Calculated properties

[optB86b-vdW] monoclinic Zn3Ta2O8 (C2/c, monoclinic), Zr at the Ta position (Zr_Ta), sublattice concentration 1/4 (remark: doubtful: the moment doesn't fit the electron count, so bands are partly filled on this k-mesh): total magnetization of the cell = 0.884 μB, largest atomic spin magnetic moment = 0.113 μB
[PBEsol] monoclinic La2Rh2In3 (C2/m, monoclinic): K0 = 89 GPa
[PBEsol] monoclinic BiSbWO6 (Cm, monoclinic): average distance between Bi and its 6 nearest neighbours = 2.425 Å, average distance between Sb and its 6 nearest neighbours = 2.372 Å
[r2SCAN] Ti3Co4Zn (R-3m): unit-cell parameter a = 4.151 Å, unit cell dimension c = 20.40 Å
[PBEsol] BaCdP2O7 (P-1), F substituting for O (site 2 of 7), 1 in 28: total magnetization of the cell = 1 μB, largest atomic spin magnetic moment = 0.124 μB
[r2SCAN] monoclinic Ca3Tl4Al2 (C2/m, monoclinic): atomic volume = 26.4 A^3/atom
[PBEsol] trigonal PdNiAuIn2 (P3m1, trigonal), neutral antisite Ni on the Pd sublattice (Ni_Pd) (next to 4 Au, 4 In and 3 Pd), calculated in a cell of 30 atoms: electronic density of states near the Fermi level (within about 0.4 eV) = 0.487 states/eV per atom
[PBEsol] CsCl-type RuSi (Pm-3m, cubic), Sb at the Si position (Sb_Si), sublattice concentration 1/16 (remark: doubtful: the average over energy may be far from the value at the Fermi level itself, and can even change the other way): electronic density of states near the Fermi level (within about 0.4 eV) = 0.246 states/eV per atom
[HSE06] CdZn4Te5 (I-4), (100) surface, 9.7 Å film: average nearest-neighbor distance ⟨dNN⟩ = 2.566 Å, distance between the top and bottom atomic planes of the slab = 9.681 Å, minimum interatomic distance = 2.459 Å
[PBEsol] Sc4PtAu2Zn (R-3m), Ni substituting for Pt, 1 in 4: substitution energy = 1.65 eV
[rev-vdW-DF2] tetragonal MgHf12In3 (P4/mmm, tetragonal), Zr at the Hf position (Zr_Hf) (site 4 of 5), 8.33% Zr-doped: electronic density of states near the Fermi level (within about 0.4 eV) = 0.869 states/eV per atom
[PBEsol] tetragonal LiAg3Cl4 (I-42m, tetragonal), S at the Cl position (S_Cl), 6.25% S-doped (remark: doubtful): total magnetization of the cell = 0.333 μB, largest atomic spin magnetic moment = 0.087 μB
[LDA] orthorhombic Y2GeSb (001) (Cmcm, orthorhombic), slab thickness = 4.1 Å: ionization potential (IP) = 3.69 eV
[mBEEF] monoclinic SnTaNbO6 (010) (Cm, monoclinic), slab thickness = 3.8 Å: electron affinity = 3.47 eV
[PBEsol] orthorhombic FeCu4Se2S2 (Fmm2, orthorhombic): magnetic moment = 0.44 Bohr magnetons per atom
[TM] triclinic In6Al2P5As3 (P1, triclinic), neutral missing P atom (V_P) (site 3 of 5), 32-site supercell, all Δμ = 0 relative to the elemental phases (remark: doubtful: it includes the strain energy of another functional's geometry): formation energy E_f = 2.38 eV
[TM] Y3PtAl3Si2 (P-62m), neutral Y-on-Al antisite, 27-atom cell: electronic density of states near the Fermi level (within about 0.4 eV) = 0.425 states/eV per atom
[r2SCAN] tetragonal Sc5Pd4Au (P4/mmm, tetragonal), neutral missing Sc atom (V_Sc) (site 2 of 3), calculated in a cell of 40 atoms: average nearest-neighbor outward relaxation at the defect site = 0.078 Å, maximum change in position of a host atom = 0.236 Å
[HSE06] cubic Rb2AgNiF6 (110) (Fm-3m, cubic), slab thickness = 8.9 Å (remark: doubtful: it includes the strain energy of another functional's geometry): surface energy γ = 0.29 J m⁻²
[MS1] monoclinic ScAu5 (C2/m, monoclinic) (remark: doubtful: it includes the strain energy of another functional's geometry): E_f = -0.48 eV/atom
[PBEsol] rhombohedral RuIrNi2Al4 (11-20) (R-3m, rhombohedral), slab thickness = 6.2 Å: surface energy γ = 1.92 J m⁻²
[RS-DDH] orthorhombic LaY2AlO6 (Pmn2_1, orthorhombic): computed widest band gap in the vicinity of the Fermi level = 5.928 eV, computed HOMO-LUMO gap = 5.928 eV
[PBEsol] tetragonal YNi2Sb2 (100) (P4/nmm, tetragonal), slab thickness = 6.5 Å: E_vac − EF = 4.20 eV
[HISS] triclinic Ag7Cu2 (100) (P-1, triclinic), slab thickness = 4.8 Å (remark: doubtful: a label or description may not fit the structure that was computed): electronic density of states near the Fermi level (within about 0.2 eV) = 0.254 states/eV per atom